formula; space group; theory; ΔEf [eV/atom]
RbTlF2; R-3m; DFT-r2SCAN; -2.36
CsBaUZrO6; P-42_1m, tetragonal; DFT-r2SCAN; -3.30